Crystal  System  Method  Remark  Distance between the film's outermost cation plane and the first electrode plane [Å]  First-layer buckling of the electrode [Å]  net charge of the nearer electrode half by Bader partitioning, normalised to interface area [e/nm²]  Average net Bader charge of the outermost O in the film [e]  Height of the film's outermost O atom relative to its last cation plane [Å]
short-circuited Mo(110)/Hf0.5Zr0.5O2(001)/Mo(110) capacitor with a polar Pca2_1 film  8 cation planes thick, ordered alloy, bcc Mo strained to fit the film, abrupt single-domain model, polarization counted from cubic fluorite, with W in place of all the outermost cations and 1 O added for each outermost cation at its top interface, polarized away from the top interface, at the interface that the polarization points toward  r2SCAN+rVV10  not checked against measurements; the film became distorted at an interface; the film reconstructed here  2.60  0.31  0.50  -1.26  1.09